First-principles data

DFT-r2SCAN run on amorphous InGaZnO4 of low density (4.75 g/cm³), Ga atom (bonded to 4 O; 3.88 Å from the defect) at an O vacancy with one H 4.1 Å away (charge +1; as H on metal; the missing O was bonded to 2 Ga and 1 Zn; the metals nearest to the vacant site are Zn at 2.0 Å, Ga at 2.5 Å, Ga at 3.3 Å, In at 3.6 Å and In at 3.7 Å) (remark: not checked against measurements; a learned potential made the glass; includes a lasting rearrangement of the glass; without the cell's charged background, about 0.2 eV higher per unit of positive charge; with the core hole its sign may differ) finished: initial-state Ga 1s binding-energy shift (relative to its element's mean in the defect-free film) = 0.18 eV, initial-state Ga 1s binding-energy shift (relative to the same atom without the defect) = 0.02 eV
DFT-r2SCAN run on a-GaZnO (Ga:Zn = 5:1), Ga atom (bonded to 5 O; 3.49 Å from the defect) at an O vacancy holding one H (charge +1; as H on metal; the missing O was bonded to 3 Ga and 1 Zn; nearest metals Ga at 1.7 Å, Ga at 2.1 Å, Ga at 2.3 Å, Zn at 2.8 Å and Ga at 3.5 Å) (remark: not checked against measurements; a learned potential made the glass; without the cell's charged background, about 0.2 eV higher per unit of positive charge; with the core hole its sign may differ) finished: initial-state Ga 1s binding-energy shift (relative to its element's mean in the defect-free film) = 0.14 eV, initial-state Ga 1s binding-energy shift (relative to the same atom without the defect) = 0.11 eV
DFT-r2SCAN run on amorphous oxide with a metal composition of In:Ga:Zn = 5:1:6, Ga atom (bonded to 5 O; to 4 O without the defect; 3.48 Å from the defect) at an O vacancy (charge 0; the missing O was bonded to 4 Zn; nearest metals Zn at 1.6 Å, Zn at 1.6 Å, Zn at 1.7 Å, Zn at 2.1 Å and Ga at 3.5 Å) (remark: not checked against measurements; a learned potential made the glass; with the core hole its sign may differ) finished: initial-state Ga 1s binding-energy shift (relative to its element's mean in the defect-free film) = -0.41 eV, initial-state Ga 1s binding-energy shift (relative to the same atom without the defect) = -0.23 eV
DFT-r2SCAN run on amorphous Ga-Zn oxide (Ga:Zn = 2:1), Ga atom (bonded to 4 O; 2.96 Å from the defect) at an O vacancy holding one H (charge -1; as H on metal; the missing O was bonded to 2 Ga and 1 Zn; nearest metals Ga at 1.4 Å, Zn at 1.8 Å, Ga at 2.2 Å, Ga at 3.1 Å and Ga at 3.2 Å) (remark: not checked against measurements; a learned potential made the glass; metals trap two of the electrons; without the cell's charged background, about 0.2 eV higher per unit of positive charge; with the core hole its sign may differ) finished: initial-state Ga 1s binding-energy shift (relative to its element's mean in the defect-free film) = 0.09 eV, initial-state Ga 1s binding-energy shift (relative to the same atom without the defect) = 0.30 eV